Computed values

| compound | space group | case | functional | remark | result |
|---|---|---|---|---|---|
| TiHf2Zr3Ge2P | Amm2 | - | LAK | - | electronic DOS in a window of about ±0.4 eV centered on the Fermi energy 0.354 states/eV per atom |
| intermetallic PtPd5Ag4 | P4/mmm | neutral oxygen interstitial, 40-atom supercell | r2SCAN meta-GGA | - | electronic DOS in a window of about ±0.4 eV centered on the Fermi energy 0.734 states/eV per atom |
| rhombohedral perovskite CuLaO3 | - | tin-on-copper substitution, 1 out of 8 | r2SCAN meta-GGA | - | electronic DOS in a window of about ±0.4 eV centered on the Fermi energy 0.266 states/eV per atom |
| Zr6Al2InN3 (zirconium aluminum indium nitride) | Cmcm | - | DFT (PBEsol) | - | electronic DOS in a window of about ±0.4 eV centered on the Fermi energy 0.382 states/eV per atom; energy relative to the composition-weighted average of Zr2InN and Zr2AlN in their P63/mmc forms 4.801 meV per atom |
| Sc2AlN (scandium aluminum nitride) | P63/mmc | - | r2SCAN meta-GGA | - | electronic DOS in a window of about ±0.4 eV centered on the Fermi energy 0.494 states/eV per atom |
| D022 titanium trialuminide | - | - | OFR2 | - | electronic DOS in a window of about ±0.4 eV centered on the Fermi energy 0.450 states/eV per atom |
| CrPd14Ga | P4/mmm | neutral Pd vacancy (site 2 of 5), 32-atom cell | v2-sregTM | - | electronic DOS in a window of about ±0.4 eV centered on the Fermi energy 1.255 states/eV per atom; degree of spin polarisation around EF 15.00 %; maximum local spin moment 3.139 μB |
| intermetallic Ta2Ir2Au | P4/mbm | - | optB88-vdW | - | electronic DOS in a window of about ±0.4 eV centered on the Fermi energy 0.607 states/eV per atom |
| intermetallic WRh3 | P63/mmc | gallium-on-tungsten substitution, 16.7% Ga-doped | r2SCAN meta-GGA | - | electronic DOS in a window of about ±0.4 eV centered on the Fermi energy 0.680 states/eV per atom |
| Ga2NAs | Pm | oxygen-on-nitrogen substitution (site 3 of 3), 1 out of 6 | DFT (PBEsol) | - | electronic DOS in a window of about ±0.4 eV centered on the Fermi energy 0.142 states/eV per atom |
| V12CuGe3 (vanadium copper germanide) | Pmmm | neutral copper on the vanadium site (site 3 of 5), 32-atom supercell | r2SCAN meta-GGA | - | electronic DOS in a window of about ±0.4 eV centered on the Fermi energy 1.126 states/eV per atom |
| intermetallic TaNbNi | Fmmm | platinum-on-nickel substitution, 1 out of 12 | DFT (PBEsol) | - | electronic DOS in a window of about ±0.4 eV centered on the Fermi energy 0.969 states/eV per atom |
| Ti3CrC2N2 | P4mm | boron-on-carbon substitution (next to 1 Cr and 5 Ti), 1 out of 8 | HSE06 hybrid DFT | doubtful: the cell isn't fully relaxed | electronic DOS in a window of about ±0.4 eV centered on the Fermi energy 0.141 states/eV per atom; net spin magnetic moment per cell 0.012 μB; maximum local spin moment 2.474 μB |
| MnNi14As (manganese nickel arsenide) | P4/mmm | neutral oxygen interstitial, 32-atom supercell | DFT (PBEsol) | - | electronic DOS in a window of about ±0.4 eV centered on the Fermi energy 1.421 states/eV per atom; degree of spin polarisation around EF -29.94 %; net spin magnetic moment per cell 18.04 μB; maximum local spin moment 3.117 μB |
| Sc4GaN3 (scandium gallium nitride) | P63/mmc | sulfur-on-nitrogen substitution (site 1 of 2), 16.7% S-doped | DFT (PBEsol) | - | electronic DOS in a window of about ±0.4 eV centered on the Fermi energy 0.324 states/eV per atom |
| intermetallic CaCu2Zn9 | P6/mmm | neutral native copper interstitial, 36-atom supercell | HSE12s | - | electronic DOS in a window of about ±0.4 eV centered on the Fermi energy 0.210 states/eV per atom |
| TaNb2C3 (tantalum niobium carbide) | C2/m | neutral niobium vacancy (site 3 of 3), 36-atom supercell | MS1 | - | electronic DOS in a window of about ±0.4 eV centered on the Fermi energy 0.283 states/eV per atom |
| TiMo2NbSe8 (titanium molybdenum niobium selenide) | Pmm2 | neutral selenium vacancy (next to 2 Mo and 1 Ti), 24-atom supercell | MS-B86bl | - | electronic DOS in a window of about ±0.4 eV centered on the Fermi energy 0.467 states/eV per atom |
| Ta3V2N5 (tantalum vanadium nitride) | P-6m2 | oxygen-on-nitrogen substitution (site 1 of 3), 1 out of 20 | AM05+U | - | electronic DOS in a window of about ±0.4 eV centered on the Fermi energy 0.139 states/eV per atom |
| TaWMo2Co12 | P-6m2 | - | r2SCAN meta-GGA | - | electronic DOS in a window of about ±0.4 eV centered on the Fermi energy 0.642 states/eV per atom; degree of spin polarisation around EF -4.37 %; maximum local spin moment 0.710 μB |
| Hf2Fe3Sn | P63/mmc | - | DFT (PBEsol) | - | electronic DOS in a window of about ±0.4 eV centered on the Fermi energy 0.675 states/eV per atom; degree of spin polarisation around EF -9.51 %; maximum local spin moment 1.644 μB |
| intermetallic Ba4Au3Al | Pmm2 | neutral aluminum on the gold site (site 1 of 3), 32-atom supercell | DFT (PBEsol) | - | electronic DOS in a window of about ±0.4 eV centered on the Fermi energy 0.802 states/eV per atom |
| SrCaNb2O6 (strontium calcium niobium oxide) | I-42m | bismuth-on-calcium substitution, 1 out of 4 | DFT (PBEsol) | - | electronic DOS in a window of about ±0.4 eV centered on the Fermi energy 0.334 states/eV per atom |
| BaMg2AgZn | I4mm | Cd substituting for Ag, 1 in 9 | DFT (PBEsol) | - | electronic DOS in a window of about ±0.4 eV centered on the Fermi energy 0.675 states/eV per atom |
| WNb6CN6 | Cm | phosphorus-on-nitrogen substitution (site 3 of 6), 1 out of 12 | r2SCAN meta-GGA | - | electronic DOS in a window of about ±0.4 eV centered on the Fermi energy 0.137 states/eV per atom |
| YPd4P2 | C2/m | - | r²SCAN-L | - | electronic DOS in a window of about ±0.4 eV centered on the Fermi energy 0.389 states/eV per atom |
| Pb2Y12As7Sb7 | R-3 | widely separated impurity pair | optB88-vdW | - | electronic DOS in a window of about ±0.4 eV centered on the Fermi energy 0.316 states/eV per atom |
| Rh2WO6 (rhodium tungsten oxide) | P42/mnm | vanadium-on-tungsten substitution, 1 out of 4 | HSE06 hybrid DFT | doubtful: the run may have ended in a false, metastable or unconverged electronic or spin state | electronic DOS in a window of about ±0.4 eV centered on the Fermi energy 0.199 states/eV per atom |
| intermetallic La3IrPd2Sn3 | P-62m | neutral native lanthanum interstitial, 27-atom supercell | HSE06 hybrid DFT | - | electronic DOS in a window of about ±0.4 eV centered on the Fermi energy 0.347 states/eV per atom |
| famatinite (Cu3SbS4) | - | gallium-on-antimony substitution, 1 out of 4 | DFT (PBEsol) | - | electronic DOS in a window of about ±0.4 eV centered on the Fermi energy 0.399 states/eV per atom |
| intermetallic TaW7 | Pm-3 | manganese-on-tungsten substitution (14-fold site), 1.79% Mn-doped | HSE06 hybrid DFT | doubtful | electronic DOS in a window of about ±0.4 eV centered on the Fermi energy 0.391 states/eV per atom |
| intermetallic Mg4TiIn | Amm2 | - | DFT (PBEsol) | - | electronic DOS in a window of about ±0.4 eV centered on the Fermi energy 0.812 states/eV per atom; degree of spin polarisation around EF 8.87 %; maximum local spin moment 0.704 μB; energy relative to the composition-weighted average of Ti5In and Mg5In in their Amm2 forms 124 meV per atom |